Simulation summary

r2SCAN predicts that an In atom (with a share of the trapped electrons; neighbours O at 2.09, 2.18, 2.19 and 2.19 Å; nearest metal In at 2.86 Å; 2.59 Å from the defect) at interstitial H (charge -1; as a hydroxyl; nearest metals In at 2.6 Å, Zn at 2.6 Å, Ga at 3.0 Å, Ga at 3.0 Å and Ga at 3.1 Å) in low-density amorphous InGaZnO₄ (5.24 g/cm³) (remark: not checked against measurements; a learned potential made the glass; metals trap two of the electrons, and in HSE06 such forms are almost never as stable as charge +1; without the cell's charged background, about 0.2 eV higher per unit of positive charge; with the core hole its sign may differ) has an initial-state In 1s binding-energy shift (relative to its element's mean in the defect-free film) of 0.09 eV and an initial-state In 1s binding-energy shift (relative to the same atom without the defect) of 0.33 eV.